Simulation summary

Crystal & Space group & Case & Functional & Remark & Result \\
\hline
hydrogenated a-SiC containing 42 atom % H (Si$_{40}$C$_{44}$H$_{60}$ supercell) & - & one Kr atom, transition-state structure in one cell's limiting constriction, whose centre lies 1.53 Å from the nearest atom of the undistorted network, shortest contact 2.46 Å from guest Kr to host H & r2SCAN+rVV10 & the glass is a bond-switching model & q$_{Bader}$(Kr) 0.00 e; Δr$_{max}$ of the host atoms 2.30 Å; glass strain energy 1.21 eV \\
otherwise H-covered Si(110) & - & band of the antisymmetric Si-Cl stretch of Cl bonded to Si (one mode per cell) at the reacting site after the step SiH2Cl2(g) → SiHCl2* + H* (at two bonded surface atoms (bare Ge and bare Ge)), 1.3 nm² cell & PBEsol & not checked against measurements; the product may have lower forms; rough, from few k-points & infrared band strength per cell, summed over the two in-plane axes 150 km/mol \\
Pt (111), bare & - & reaction Hf(NMe2)4 → Hf(NMe2)3* + NMe2* (Hf(NMe2)4 = tetrakis(dimethylamido)hafnium) at a full inhibitor layer of 3-hexyne (bound by hexyne → C6H9* + ½ H2; 3.0 per nm²), less one molecule per cell,, at a gas pressure of 10 Pa, in a 1.67 nm² simulation cell & transition-state theory on optB88-vdW//r2SCAN+rVV10 & not checked against measurements; an unconfirmed saddle; the product can fall back, so it assumes a further step that takes 1 s; with estimated vibrations & log10(r$_{net}$ / s⁻¹) per site at 150 °C, competing reactions neglected -23.6; log10(r$_{net}$ / s⁻¹) per site at 250 °C, competing reactions neglected -22.6; log10(r$_{net}$ / s⁻¹) per site at 350 °C, competing reactions neglected -21.9 \\
bare amorphous InGaZnO4 & - & recoil ejection of O from the surface, kick along the outward normal to the O atom, which has 1 O-In and 1 O-Ga bonds to the surface and is outermost, 1.16 nm² cell at 0 K, one trajectory after a recoil of 6.035 eV & r2SCAN molecular dynamics & a learned potential made the glass & ΔPE at 6.61 fs 1.65 eV; ΔPE at 15.31 fs 4.08 eV; ΔPE at 27.83 fs 4.75 eV; ΔPE at 44.16 fs 5.13 eV; ΔPE at 62.16 fs 5.37 eV \\
CH$_2$CCHCCH* on Mo(110) & - & - & RPBE//rev-vdW-DF2 & the same calculation in rev-vdW-DF2 missed its lab check & surface binding energy of the adsorbate, E$_b$ (negative if bound) -4.46 eV; E$_f$ (vs. CH$_4$(g), H$_2$(g)) 5.19 eV \\
bare amorphous HfO$_2$ surface & - & reaction MoCl5 → MoCl4* + Cl* at a full inhibitor layer of aniline (bound by aniline → C6H6N* + H*; 1.7 per nm²), less one molecule per cell,, in-plane cell area 1.19 nm² & rev-vdW-DF2//r2SCAN+rVV10 & not checked against measurements; one patch of a glass that a learned potential made; the reference layer relaxed to a lower form & reaction energy from the separated reactants to the adsorbed products -2.58 eV \\
OH-terminated amorphous Al$_2$O$_3$ (7.2 OH nm⁻²) & - & reaction O-H* + SiCl4 → O-SiCl3* + HCl, at a gas pressure of 10 Pa, in a 1.11 nm² simulation cell & transition-state theory on HSE06-D3(BJ)//r2SCAN+rVV10 & not checked against measurements; one patch of a glass that a learned potential made; other bonds change too; the slab has a lower form & −k$_B$ d ln k$_{des}$/d(1/T) of the gaseous product at 250 °C 0.40 eV; lg(k$_{des}$/s⁻¹) for gaseous product desorption, T = 250 °C 11.2 \\
the reaction Ni(CO)3* → Ni(CO)2* + CO* on Al/Ni-terminated NiAl(110) & - & - & harmonic transition-state theory on optB88-vdW//rev-vdW-DF2 & the same calculation in rev-vdW-DF2 missed its lab check on barriers & log10(k$_f$/s⁻¹) at 200 °C 9.8; log10(k$_f$/s⁻¹) at 300 °C 10.3; log10(k$_f$/s⁻¹) at 400 °C 10.6; log10 of the site-normalized backward rate constant in s⁻¹ at unit coverages, 300 °C 9.2 \\
NiSi(010) (clean surface, Pnma indexing, b = shortest axis) & - & C atom (bonded to 2 C and O, and to Si of the surface) of intact adsorbed acetylacetone (enol), adsorbed at an areal density of 0.89/nm² & r2SCAN ΔSCF on r2SCAN+rVV10 geometries & not checked against measurements; the thin slab distorts; the surface is metastable, as it has a lower form & core-level C 1s binding-energy shift (relative to C bonded to O and 2 C in gaseous Hacac, 1.25, 1.43 and 1.50 Å from its heavy neighbours, after adding the adsorbate-free surface's work function) -2.04 eV; initial-state part of the C 1s shift (relative to C bonded to O and 2 C in gaseous Hacac, 1.25, 1.43 and 1.50 Å from its heavy neighbours, after adding the adsorbate-free surface's work function) 0.82 eV; final-state (screening) part of the C 1s shift (relative to C bonded to O and 2 C in gaseous Hacac, 1.25, 1.43 and 1.50 Å from its heavy neighbours, after adding the adsorbate-free surface's work function) -2.86 eV \\
bilayer of GaSe-type Ga2SSe (Se-Ga-Ga-S from the bottom) on H-MoTe2 midway between AbA BccB and AbA CaaC stacking & - & site order bottom to top, uppercase = anion, coherently strained layers & HSE06-D3(BJ) on r2SCAN+rVV10 geometries & not checked against measurements; sensitive to the layer spacing, which this method didn't relax & energy relative to AbA BccB stacking 32.16 meV per unit cell \\
OH-covered SiO$_2$ (0001) surface (α-quartz model) with 9.7 silanediol-type hydroxyls per nm², counted as OH & - & etch step (*O)2Si(OH)2 + HCl(g) → (*O)2SiCl(OH) + H2O(g) (HCl replacing OH), 1.44 nm² slab cell & ωB97M-V//r2SCAN+rVV10 & r2SCAN+rVV10 missed its lab check on barriers; the saddle may be that of another motion & E(TS) − E(adsorbed state) 0.97 eV; saddle-point energy relative to the separated reactants 0.78 eV; barrier for the reverse step, starting from the adsorbed products 0.74 eV \\
clean (101) surface of anatase TiO$_2$ & - & ligand transfer O* + SOCl2 → O-SOCl* + Cl*, which hands Cl to a top Ti atom (originally bonded to 5 O), 1.55 nm² slab cell & rev-vdW-DF2//r2SCAN+rVV10 & not checked against measurements & adsorption energy before reaction (negative if bound) -0.66 eV; product energy with respect to the separated reactants -1.04 eV; minimum ΔE$_{rxn}$ over the sites sampled (separated reactants → product) -1.58 eV \\
reaction Rh(Me-amd)(CO)2(g) + N2H4(g) → Rh(s) + 4 HCN(g) + 2 CO(g) + 9/2 H2(g) & - & Me-amd: N,N'-dimethylacetamidinate & ωB97M(2) with measured sublimation enthalpies & the same calculation in ωB97M-V missed its lab check & 298 K reaction enthalpy 4.89 eV \\
beta-Si$_3$N$_4$ & - & ($\mathrm{P_{Si}}$–$\mathrm{B_{Si}}$) defect complex, charge 0, atom: N with 1 P at 1.63 Å, 1 Si at 1.76 Å and 1 B at 1.77 Å, 1.6 Å from the defect & HSE06 ΔSCF on r2SCAN geometries & such values missed their lab check & ΔE$_B$(N 1s) relative to the same site in the perfect lattice 0.29 eV; N 1s BE shift referenced to the mean over N sites in the pristine host 0.39 eV \\
(2,4-dimethylpentadienyl)(ethylcyclopentadienyl)ruthenium adsorbed on bare RuAl(110) & - & coverage 1.00 per nm², intact & r2SCAN+rVV10 & partly dissociated, with a bond stretched by over 18% & surface deformation energy 0.86 eV; deformation energy of the adsorbate 8.10 eV; interaction energy between the deformed adsorbate and the deformed surface -11.77 eV; non-local dispersion part of the adsorption energy -1.32 eV \\
H impurity at the (21$\bar{3}$1) twin boundary of hcp Ru & - & one impurity atom per 0.93 nm² & r²SCAN & not checked against measurements; the host has moments that may be an artifact & energy change on moving the solute from an interstitial site in bulk Ru to its most stable site on either fracture surface -0.99 eV \\
bare (111)-oriented iridium surface & - & Ta atom (bonded to 5 N, and to 2 Ir of the surface) of intact adsorbed Ta(NMe2)5, adsorbed at an areal density of 0.98/nm² & RPBE ΔSCF on r2SCAN+rVV10 geometries & its lab check passed, but had no case like this; partly dissociated, with a bond stretched by over 18%; its calibration, in a metal, may not carry over; less sure for a transition metal in a compound & Ta 4f7/2 core-level binding energy relative to E$_F$ (calibrated against one experimental peak) 24.14 eV \\
gas-phase reaction Ir(thd)(C2H4)2 + H2 → IrH(C2H4)2 + Hthd & - & thd: 2,2,6,6-tetramethyl-3,5-heptanedionato & transition-state theory on r2SCAN-D4//PBE0-D3(BJ) & not checked against measurements; the saddle lies below the separated products; oxidative addition wasn't searched & lg(k′/s⁻¹) at 200 °C and 100 Pa coreactant partial pressure, pseudo-first-order -7.9; lg(k′/s⁻¹) at 300 °C and 100 Pa coreactant partial pressure, pseudo-first-order -5.7; lg(k′/s⁻¹) at 400 °C and 100 Pa coreactant partial pressure, pseudo-first-order -4.2 \\
amorphous indium gallium zinc oxide with an atomic ratio of In:Ga:Zn = 10:1:1 & - & O atom (bonded to 2 In and 1 Zn; to 3 In and 1 Zn without the defect; 2.72 Å from the defect) at an O vacancy (charge +2; the missing O was bonded to 3 In; nearest metals In at 2.4 Å, In at 2.6 Å, In at 2.9 Å, In at 2.9 Å and Zn at 3.2 Å) & r²SCAN & not checked against measurements; a learned potential made the glass; without the cell's charged background, about 0.2 eV higher per unit of positive charge; with the core hole its sign may differ & ΔE$_B$(O 1s, initial state) with respect to the pristine-film O average 0.13 eV; initial-state chemical shift of the O 1s XPS binding energy from the same atom's defect-free value -0.13 eV \\
epitaxial V strained to the in-plane lattice of W(100) & - & - & RPBE & the same calculation in r2SCAN+rVV10 missed its lab check on wetting & formation energy per atom of monolayer 1 relative to the unstrained bulk metal (negative = wetting) -0.87 eV; formation energy per atom of monolayer 2 relative to the unstrained bulk metal -0.06 eV; formation energy per atom of monolayer 3 relative to the unstrained bulk metal -0.11 eV; Δγ for the first monolayer, bulk-metal reference -1.37 J/m²; E$_b$(1 ML) = (E$_{slab}$ + N E$_{atom}$ − E$_{ML}$/slab)/N 5.70 eV; subsurface burial energy of the first monolayer, per atom (negative if burial is favored) 0.68 eV \\
Mo/Si-terminated A15 Mo3Si(100) roughened by 0.5 monolayer of its own atoms on random lattice sites & - & mean over 2 configurations, 95 Å² surface unit cell & r2SCAN + Boltzmann transport & this method missed its lab check on pure metals & fraction of drift momentum lost in surface scattering, 1 - p (0 if specular) 0.819; excess resistivity × film thickness per surface, thick-film limit, mean over current directions 16.35 μΩ cm nm; size-effect resistivity increase × thickness for one surface (thick film, J ∥ lower-ρ axis of an orthogonal in-plane pair) 15.81 μΩ cm nm; additional resistivity × thickness (Δρ·t) due to one surface of a thick film, with current flowing along the higher-resistance of two perpendicular surface axes 16.89 μΩ cm nm \\
[In(H$_2$PO$_4$)$_2$(H$_2$O)$_4$]⁺ dissolved in water & - & octahedral, singlet, ligand bound by 2 phosphoryl O, protonated at phosphoryl O ×4; ligand, in any protonation state: phosphate & ωB97M-V/SMD//B3LYP-D4 with no outer waters & - & lowest Wiberg bond order from In to the ligand's phosphoryl O 0.41; highest Wiberg bond order from In to the ligand's phosphoryl O 0.42; lowest In–O(H2O) WBI 0.29; highest WBI among the In–H2O bonds 0.32 \\
AlCl3 adsorbed on bare Cu2O(111) & - & coverage 0.81 per nm², intact & RPBE-D3//r2SCAN+rVV10 & not checked against measurements; distant slab atoms move, so it may depend on the cell's size; counts from the monomer, though the vapour can be largely dimers; the surface is metastable, as it has a lower form & adsorption energy, negative when adsorption is favourable -3.04 eV \\
IrAl & Pm$\bar{3}$m & Ti_Al at the (110) APB, 1/2[1$\bar{1}$1] translation, with the structure then moved off ideal parallel to the fault plane & r²SCAN & - & Q$_{Bader}$(Ti), site nearest the fault plane 1.59 e; d$_{min}$(Ti–X) at the site nearest the fault plane, X = any neighboring atom 2.538 Å; titanium Bader net charge away from the fault (bulk-like site) 1.61 e; shortest interatomic distance to Ti at a site far from the fault 2.604 Å; relaxation volume at a bulk-like site far from the fault plane 3.3 Å3 \\
polar Pca2₁ phase of ZrO$_2$ with 12.5 cat.% La and compensating vacancies on 3.12% of O sites & - & at zero stress, single quasirandom Zr$_{28}$La$_4$O$_{62}$ supercell without domain walls, tensor axes: 1 long axis, 3 along P (P = 0 in fluorite) & r2SCAN+rVV10 & not checked against measurements; the polar phase is strongly distorted; functionals disagree widely & e33 piezoelectric coefficient -0.50 C/m2 \\
an O vacancy near the interface of amorphous Al2O3 on amorphous In3GaZn2O8 & - & 5.2 Å into the amorphous Al2O3 from interface 1, at a site bonded to 4 Al & HSE06 & one site in one model; a nearby site is lower; a lower state of another sort isn't counted; a lower structure may be missing; this method missed its lab check & effective correlation energy U_eff at charge state +1 -0.73 eV \\
third transition state in the aqueous cleavage of the Si-Si bond of SiH2(SiH3)-SiH3 (a cluster model of silicon) by OH⁻ & - & 3 further explicit waters, etchant at 1 mol/L, associative path; at this point: H transfer & ωB97M-V/SMD//B3LYP-D4 & - & IAO atomic charge at the Si centre 0.83 e; partial charge on the leaving silicon from intrinsic atomic orbital analysis -0.08 e \\
an adatom of Mo on free-standing monolayer h-BN & - & - & r2SCAN+rVV10 & the electrons may not be bound; the conduction band edge is a weakly bound state; such values missed their lab check & (-/0) defect level below the bottom of the conduction band -0.03 eV \\
bare monoclinic WO3(001) & - & ordered monolayer of the thiol C18H38S (R-SH → RS* + H*, R = octadecyl, H* on a surface anion), 1.84 molecules per nm², 1 per cell & rev-vdW-DF2 & protons moved, so the layer isn't quite the equation's product & number of gauche defects in the tails 0 per cell; avg. no. of bonds to substrate 1 per molecule; distance from the adsorbed molecule's S to the surface W it is bonded to 2.82 Å \\
zinc-blende GaAs & F-43m & C on Ga's site, charge +1, no free-carrier scattering, 1e20 defects/cm³, 300 K, relaxation-time approximation & HSE06 (partly with r2SCAN force constants) + T-matrix and Boltzmann transport & the same calculation in r2SCAN missed its lab check on dopants that give free carriers; the defect's scattering is probably a little low & frequency below which phonons carry 50% of the heat 1.5 THz; mean free path below which phonons carry 50% of the heat 300 nm \\
HfZrO4 & Pc & interstitial H next to interstitial H, polar orthorhombic phase, Hf and Zr in alternate (001) planes, charge -2 & r²SCAN & such values missed their lab check, which had only other elements & initial-state Zr 3d core-level binding energy shift relative to the pristine crystal for an atom 1.6 Å from the defect center -0.38 eV; initial-state Zr 3d core-level binding energy shift relative to the pristine crystal for an atom 1.9 Å from the defect center -0.08 eV \\
YCl$_2$(NH$_3$)⁻ formation by gas-phase elimination of atomic Cl from YCl$_3$(NH$_3$)⁻ & - & - & ωB97M-V//ωB97X-D3(BJ) & not checked against measurements & energy of dissociation at 0 K 5.31 eV \\